First-principles data

| Formula | Theory | Remark | Result |
|---|---|---|---|
| LaSi–Si(110) interface, with segregated B | r2SCAN meta-GGA | - | interface energy 0.54 J/m² |
| amorphous Al2Hf2O7 on Ge | r²SCAN with hybrid band edges | a learned potential made the glass; this method failed its lab check | electron barrier 3.078 eV; hole barrier 2.946 eV |
| W(110) on rock salt-structured NaCl(001) | r²SCAN+rVV10 with HSE06 band edges | - | electron barrier 2.67 eV |
| ZrTe3 on Si(001) | r2SCAN meta-GGA | - | interface energy 0.64 J/m² |
| hexagonal NbN(10-10)/monoclinic CuAl(001) | r²SCAN+rVV10 | - | work of separation 2.79 J/m²; shortest distance across 1.91 Å; contact potential 1.56 eV |
| a-SiO2/largely crystalline HfO2 with a mixed LaO_x–ZrO_x layer (50% La, 50% Zr) | r²SCAN with HSE06's opening | a learned potential made the glass | calculated slab gap 5.050 eV |
| tetragonal Ba3TiS5(001)/tetragonal SnO(001) | r²SCAN+rVV10 | - | work of separation 0.45 J/m²; shortest distance across 2.57 Å; interface dipole -2.07 eV |
| cubic Ir(110)/cubic ZnS(110) | r²SCAN+rVV10 | - | shortest distance across 2.25 Å; interface dipole 0.45 eV |
| monoclinic Nb2O5(111)/orthorhombic Ba2ZnSb2(010) | r²SCAN+rVV10 | - | work of separation 0.94 J/m²; shortest distance across 2.59 Å; interface dipole 1.63 eV |
| cubic InSb(111)A/hexagonal WS2(0001) stack | r²SCAN+rVV10 with HSE06 band edges | - | valence offset (film less substrate) 1.04 eV |
| orthorhombic HfTe5(010)/antifluorite Mg2Si(111) | r²SCAN+rVV10 with HSE06 band edges | this method failed a lab check: a barrier's change between two metals on one substrate | electron barrier 0.53 eV; hole barrier 0.01 eV |
| orthorhombic PdS2(001)/orthorhombic Ca2SnO4(010) | r²SCAN+rVV10 | - | work of separation 0.60 J/m²; shortest distance across 1.69 Å; interface dipole 1.70 eV |
| tetragonal LaOCl(001)/fcc Ni(110) | r²SCAN+rVV10 | this method missed its lab check | electronic permittivity of the film along the normal 3.95 |
| 1L-WS2 channel with an a-Sc0.7Mg0.3O1.35 dielectric | r²SCAN with hybrid band edges | a learned potential made the glass; this method failed its lab check | electron barrier 2.591 eV; hole barrier 1.164 eV |
| β-Ga2O3/β-Ga1.25Al0.75O3 heterojunction, pseudomorphic on β-Al0.25Ga1.75O3(001) | a dielectric-dependent hybrid + spin-orbit coupling | - | electron barrier from the first layer into the second 0.648 eV; calculated first layer's gap 5.102 eV; calculated second layer's gap 5.806 eV |
| 4H-SiC channel with an a-Al0.6Si0.4O0.68N0.68 dielectric | r2SCAN meta-GGA | a learned potential made the glass | insulator density 2.615 g/cm³; insulator's optical permittivity 3.040 |